With OFR2, we obtain for Ti2SSeTe2 (P3m1, #156) (-1.2% biaxial strain in the (0001) plane) a density of states N(E) averaged over approximately E_F ± 0.2 eV of 0.427 states/eV per atom.